Calculated properties

compound	case	method	remark	+5/+4 ionization level above the VBM of bixbyite In2O3 [eV]	+4/+2 ionization level above the VBM of bixbyite In2O3 [eV]
substitutional N on the O site near the amorphous Al2O3/bixbyite In2O3(001) interface	7.2 Å into the bixbyite In2O3 from interface 1	DFT-HSE06	one site in one model; the defect moves or rebonds away from this site; an unsure charge correction; this method missed its lab check	0.70	1.45